When trigonal Cs₃F₂Br (P3̄m1, #164) is calculated with SevenNet-0+D3(BJ) (machine-learned potential), the shear modulus (VRH average) is 9.08 GPa, the E_VRH is 23.23 GPa, the single-crystal elastic constant C11 is 30.85 GPa, the single-crystal elastic constant C12 is 12.34 GPa, the single-crystal elastic constant C13 is 11.72 GPa and the single-crystal elastic constant C33 is 25.20 GPa.

When AlPS4 (I-4) is calculated with PET-OMat-S (machine-learned potential), the shear modulus (VRH average) is 13.29 GPa, the E_VRH is 32.78 GPa, the single-crystal elastic constant C11 is 38.58 GPa, the single-crystal elastic constant C12 is 0.70 GPa, the single-crystal elastic constant C13 is 19.91 GPa and the single-crystal elastic constant C33 is 34.50 GPa.

When tetragonal Y-Mo-Al compound YMo₂Al₄ (I4/mmm, #139) is calculated with MACE-MPA-0 (machine-learned potential), the shear modulus (VRH average) is 68.41 GPa, the E_VRH is 174.3 GPa, the single-crystal elastic constant C11 is 193.9 GPa, the single-crystal elastic constant C12 is 97.52 GPa, the single-crystal elastic constant C13 is 68.97 GPa and the single-crystal elastic constant C33 is 308.7 GPa.

We ran MACE-MPA-0 (machine-learned potential) on tetragonal Ag-Pt-Cu compound AgPtCu (P4/nmm, #129) and found that its shear modulus (VRH average) is 44.04 GPa, its E_VRH is 119.1 GPa, its single-crystal elastic constant C11 is 211.8 GPa, its single-crystal elastic constant C12 is 72.60 GPa, its single-crystal elastic constant C13 is 123.9 GPa and its single-crystal elastic constant C33 is 149.1 GPa.

When monoclinic magnesium lead tin sulfide Mg₂PbSnS₄ (P2/m, #10) is calculated with MACE-MPA-0 (machine-learned potential), the shear modulus (VRH average) is 31.29 GPa, the E_VRH is 80.31 GPa, the Hill-averaged Poisson ratio is 0.283, the longitudinal wave velocity of the polycrystalline aggregate is 4.667 km/s, the transverse acoustic velocity v_T in polycrystalline form is 2.566 km/s and the θ_D^el is 304.1 K.

We ran DFT (PBEsol) on cubic barium zirconium iron oxide Ba₂ZrFeO₆ (Fm3̄m, #225) (remark: doubtful) and found that its shear modulus (VRH average) is 105.6 GPa, its E_VRH is 263.8 GPa, its single-crystal elastic constant C11 is 321.4 GPa, its single-crystal elastic constant C12 is 102.7 GPa, its single-crystal elastic constant C44 is 103.1 GPa and its Hill-averaged Poisson ratio is 0.250.

We ran PET-MAD-S 1.6 (machine-learned potential) on cubic cesium cadmium zinc fluoride Cs₂CdZnF₆ (Fm3̄m, #225) and found that its shear modulus (VRH average) is 30.75 GPa, its E_VRH is 80.33 GPa, its single-crystal elastic constant C11 is 105.9 GPa, its single-crystal elastic constant C12 is 50.57 GPa, its single-crystal elastic constant C44 is 33.00 GPa and its maximum zone-centre vibrational frequency of the computational cell is 454.6 cm-1.

When tetragonal ordered SrTe₀.₂₅Se₀.₇₅ (P4/mmm, #123) is calculated with SevenNet-l3i5 (machine-learned potential), the shear modulus (VRH average) is 18.27 GPa, the E_VRH is 47.10 GPa, the single-crystal elastic constant C11 is 60.44 GPa, the single-crystal elastic constant C12 is 34.30 GPa, the single-crystal elastic constant C13 is 17.08 GPa and the single-crystal elastic constant C33 is 77.53 GPa.

We ran PET-OMAD-S+D3(BJ) (machine-learned potential) on monoclinic Na₆Al₂AsP₃ (Cm, #8) and found that its shear modulus (VRH average) is 15.97 GPa, its E_VRH is 39.98 GPa, its maximum zone-centre vibrational frequency of the computational cell is 408.6 cm-1, its mixing energy relative to Na₃AlAs₂ and Na₃AlP₂ in the Ibam structure is 0.500 meV/atom, its Hill-averaged Poisson ratio is 0.251 and its longitudinal wave velocity of the polycrystalline aggregate is 4.478 km/s.

When tetragonal potassium gallium hydride K₂GaH₅ (P4/mmm, #123) is calculated with DFT-LDA, the shear modulus (VRH average) is 18.19 GPa, the E_VRH is 44.42 GPa, the single-crystal elastic constant C11 is 51.35 GPa, the single-crystal elastic constant C12 is 2.20 GPa, the single-crystal elastic constant C13 is 15.36 GPa and the single-crystal elastic constant C33 is 82.68 GPa.

When trigonal barium zinc fluoride Ba₂ZnF₆ (P3̄m1, #164) is calculated with DFT (PBEsol), the shear modulus (VRH average) is 33.75 GPa, the E_VRH is 88.53 GPa, the single-crystal elastic constant C11 is 119.8 GPa, the single-crystal elastic constant C12 is 52.76 GPa and the single-crystal elastic constant C13 is 59.53 GPa.

We ran EAM (force field) on CoPt8 (I4/mmm) and found that its shear modulus (VRH average) is 73.64 GPa, its E_VRH is 203.6 GPa, its single-crystal elastic constant C11 is 394.4 GPa, its single-crystal elastic constant C12 is 214.0 GPa, its single-crystal elastic constant C13 is 253.5 GPa and its single-crystal elastic constant C33 is 360.7 GPa.

We ran PET-OMat-S (machine-learned potential) on ZnAl2SnAs4 (I-42m) and found that its shear modulus (VRH average) is 36.59 GPa, its E_VRH is 91.00 GPa, its single-crystal elastic constant C11 is 92.30 GPa, its single-crystal elastic constant C12 is 43.25 GPa, its single-crystal elastic constant C13 is 42.28 GPa and its single-crystal elastic constant C33 is 92.00 GPa.

When monoclinic Na₂LiI₃Br₆ (C2/m, #12) is calculated with PET-OMat-S (machine-learned potential), the shear modulus (VRH average) is 2.92 GPa, the E_VRH is 8.11 GPa, the maximum zone-centre vibrational frequency of the computational cell is 203.3 cm-1, the mixing energy relative to NaIBr₂ and LiIBr₂ in the R3̄m structure is 0.254 meV/atom, the Hill-averaged Poisson ratio is 0.392 and the longitudinal wave velocity of the polycrystalline aggregate is 2.195 km/s.

When orthorhombic Ti-Cr-Ru-Ir compound TiCrRu₅Ir (Amm2, #38) is calculated with PET-OMat-S (machine-learned potential), the shear modulus (VRH average) is 122.6 GPa, the E_VRH is 315.6 GPa, the maximum zone-centre vibrational frequency of the computational cell is 226.2 cm-1, the mixing energy relative to TiCrIr₆ and TiCrRu₆ in the P4/mmm structure is -15.02 meV/atom, the Hill-averaged Poisson ratio is 0.287 and the longitudinal wave velocity of the polycrystalline aggregate is 5.876 km/s.

When orthorhombic calcium vanadium oxide Ca₃VO₄ (Cmmm, #65) is calculated with PET-OMat-S (machine-learned potential) (remark: not the ground state), the shear modulus (VRH average) is 79.43 GPa, the E_VRH is 193.2 GPa, the maximum zone-centre vibrational frequency of the computational cell is 488.3 cm-1, the Hill-averaged Poisson ratio is 0.216, the longitudinal wave velocity of the polycrystalline aggregate is 7.689 km/s and the transverse acoustic velocity v_T in polycrystalline form is 4.626 km/s.

When CaScTaCu2 (I-4m2) is calculated with PET-MAD-S 1.6 (machine-learned potential) (remark: doubtful: it relaxed to a cell whose proportions differ from the given one's by over 8%), the shear modulus (VRH average) is 27.98 GPa, the E_VRH is 74.97 GPa, the single-crystal elastic constant C11 is 104.1 GPa, the single-crystal elastic constant C12 is 60.81 GPa, the single-crystal elastic constant C13 is 61.65 GPa and the single-crystal elastic constant C33 is 130.0 GPa.

We ran MACE-MPA-0 (machine-learned potential) on Ba2Sr2Bi2O (I4/mmm) and found that its shear modulus (VRH average) is 18.77 GPa, its E_VRH is 47.74 GPa, its single-crystal elastic constant C11 is 65.75 GPa, its single-crystal elastic constant C12 is 15.25 GPa, its single-crystal elastic constant C13 is 23.53 GPa and its single-crystal elastic constant C33 is 57.12 GPa.

When BaMg2Ag2 (I4/mmm) is calculated with PET-MAD-S 1.6 (machine-learned potential), the shear modulus (VRH average) is 15.41 GPa, the E_VRH is 41.05 GPa, the single-crystal elastic constant C11 is 53.19 GPa, the single-crystal elastic constant C12 is 35.06 GPa, the single-crystal elastic constant C13 is 32.73 GPa and the single-crystal elastic constant C33 is 59.39 GPa.

When Ni3Zn3Al (R-3m) is calculated with DFT (PBEsol), the shear modulus (VRH average) is 51.85 GPa, the E_VRH is 139.0 GPa, the single-crystal elastic constant C11 is 256.5 GPa, the single-crystal elastic constant C12 is 106.6 GPa, the single-crystal elastic constant C13 is 75.93 GPa and the single-crystal elastic constant C33 is 278.1 GPa.

When triclinic Ga₆N₂P₂BiSb (P1, #1) is calculated with PET-OMat-S (machine-learned potential), the shear modulus (VRH average) is 40.41 GPa, the E_VRH is 102.3 GPa, the maximum zone-centre vibrational frequency of the computational cell is 529.5 cm-1, the mixing energy relative to Ga₃NPSb and Ga₃NPBi in the Cm structure is 3.309 meV/atom, the Hill-averaged Poisson ratio is 0.266 and the longitudinal wave velocity of the polycrystalline aggregate is 4.671 km/s.

We ran PET-OMAD-S (machine-learned potential) on Ga3PAsBi (Imm2) and found that its shear modulus (VRH average) is 28.09 GPa, its E_VRH is 72.40 GPa, its Hill-averaged Poisson ratio is 0.289, its longitudinal wave velocity of the polycrystalline aggregate is 3.990 km/s, its transverse acoustic velocity v_T in polycrystalline form is 2.175 km/s and its θ_D^el is 248.9 K.

When orthorhombic LuCN₂F (Cmcm, #63) is calculated with PET-OMAD-S (machine-learned potential) (remark: doubtful: it relaxed to a cell whose proportions differ from the given one's by over 8%), the shear modulus (VRH average) is 50.88 GPa, the E_VRH is 119.8 GPa, the Hill-averaged Poisson ratio is 0.177, the longitudinal wave velocity of the polycrystalline aggregate is 4.378 km/s, the transverse acoustic velocity v_T in polycrystalline form is 2.743 km/s and the θ_D^el is 398.5 K.

When orthorhombic scandium iridium rhodium boride ScIr₂RhB₂ (Cmmm, #65) is calculated with PET-OMat-S (machine-learned potential), the shear modulus (VRH average) is 118.2 GPa, the E_VRH is 305.0 GPa, the Hill-averaged Poisson ratio is 0.291, the longitudinal wave velocity of the polycrystalline aggregate is 5.816 km/s, the transverse acoustic velocity v_T in polycrystalline form is 3.159 km/s and the θ_D^el is 446.9 K.

When triclinic Ca₂Zr₂PbGeO₁₀ (P1, #1) is calculated with DFT (PBEsol), the shear modulus (VRH average) is 50.13 GPa, the E_VRH is 130.8 GPa, the maximum zone-centre vibrational frequency of the computational cell is 791.5 cm-1, the Hill-averaged Poisson ratio is 0.304, the longitudinal wave velocity of the polycrystalline aggregate is 5.752 km/s and the transverse acoustic velocity v_T in polycrystalline form is 3.051 km/s.

We ran Stillinger-Weber (force field) on orthorhombic Hg₃ZnS₂Se₂ (Cmm2, #35) and found that its shear modulus (VRH average) is 23.70 GPa, its E_VRH is 63.31 GPa, its Hill-averaged Poisson ratio is 0.336, its longitudinal wave velocity of the polycrystalline aggregate is 3.617 km/s, its transverse acoustic velocity v_T in polycrystalline form is 1.800 km/s and its θ_D^el is 205.0 K.

When rhombohedral NaAcSeTe (R3m, #160) is calculated with PET-OMat-S (machine-learned potential), the shear modulus (VRH average) is 13.71 GPa, the E_VRH is 35.06 GPa, the single-crystal elastic constant C11 is 56.66 GPa, the single-crystal elastic constant C12 is 20.44 GPa, the single-crystal elastic constant C13 is 15.61 GPa and the single-crystal elastic constant C33 is 31.90 GPa.

When TiSn3S8 (R-3m) is calculated with PET-MAD-S 1.6 (machine-learned potential), the shear modulus (VRH average) is 28.26 GPa, the E_VRH is 70.60 GPa, the single-crystal elastic constant C11 is 88.07 GPa, the single-crystal elastic constant C12 is 28.85 GPa, the single-crystal elastic constant C13 is 23.03 GPa and the single-crystal elastic constant C33 is 96.47 GPa.

We ran PET-OMat-S (machine-learned potential) on orthorhombic GaAl₂BSb₄ (Pmm2, #25) and found that its shear modulus (VRH average) is 32.04 GPa, its E_VRH is 80.13 GPa, its Hill-averaged Poisson ratio is 0.251, its Vickers hardness (empirical model) is 4.837 GPa, its longitudinal wave velocity of the polycrystalline aggregate is 4.486 km/s and its transverse acoustic velocity v_T in polycrystalline form is 2.588 km/s.

We ran MACE-MPA-0 (machine-learned potential) on CaNiC2 (Amm2) and found that its shear modulus (VRH average) is 57.92 GPa, its E_VRH is 147.6 GPa, its Hill-averaged Poisson ratio is 0.274, its longitudinal wave velocity of the polycrystalline aggregate is 6.892 km/s, its transverse acoustic velocity v_T in polycrystalline form is 3.846 km/s and its θ_D^el is 542.0 K.

When Ba2AlGeP (P21/m) is calculated with DFT (PBEsol), the shear modulus (VRH average) is 16.78 GPa, the E_VRH is 43.57 GPa, the Hill-averaged Poisson ratio is 0.298, the longitudinal wave velocity of the polycrystalline aggregate is 3.571 km/s, the transverse acoustic velocity v_T in polycrystalline form is 1.915 km/s and the θ_D^el is 206.3 K.

When orthorhombic CdHg₃S₃Te (Pmn2₁, #31) is calculated with PET-OMat-S (machine-learned potential), the shear modulus (VRH average) is 14.65 GPa, the E_VRH is 39.62 GPa, the maximum zone-centre vibrational frequency of the computational cell is 255.2 cm-1, the mixing energy relative to Hg₄S₃Te and Cd₄S₃Te in the Pmn21 structure is 2.517 meV/atom, the Hill-averaged Poisson ratio is 0.352 and the longitudinal wave velocity of the polycrystalline aggregate is 3.095 km/s.